CaPb4Se2S3 (space group C2/m, No. 12); r2SCAN; ⟨ε_∞⟩: 11.72; long-wavelength index of refraction (isotropic average): 3.424
Cs2MgI3Br (space group Immm, No. 71); r2SCAN; ⟨ε_∞⟩: 3.115; long-wavelength index of refraction (isotropic average): 1.765
ZnTe (space group F-43m, No. 216); HLE16; ⟨ε_∞⟩: 6.373; long-wavelength index of refraction (isotropic average): 2.525; birefringence n_∥ − n_⊥ relative to the optic axis: 0.000 [experiment: electronic permittivity = 7.28 (sphalerite), refractive index = 3.1 (single crystal, at 590 nm)]
LiIrSe2 (space group R-3m, No. 166), -1.5% equibiaxial strain in (11-20); PBEsol (remark: doubtful); ⟨ε_∞⟩: 14.47; long-wavelength index of refraction (isotropic average): 3.804
AlSb (space group P4_2/mnm, No. 136); PBEsol (remark: doubtful); ⟨ε_∞⟩: 11.15; long-wavelength index of refraction (isotropic average): 3.340 [experiment: AlSb (F-43m): electronic permittivity = 10.24 (300 K), refractive index = 3.2 (optical region)]
Sc2ZnGeO6 (space group R3); r2SCAN+D3(BJ)-ATM; ⟨ε_∞⟩: 4.278; long-wavelength index of refraction (isotropic average): 2.068; birefringence n_∥ − n_⊥ relative to the optic axis: -0.046
Cs2Rb2BeAs2 (space group R-3m); PBEsol (remark: doubtful); ⟨ε_∞⟩: 5.036; long-wavelength index of refraction (isotropic average): 2.244
Fr2LaInI6 (space group Fm-3m, No. 225); PBEsol; ⟨ε_∞⟩: 4.261; long-wavelength index of refraction (isotropic average): 2.064; birefringence n_∥ − n_⊥ relative to the optic axis: 0.000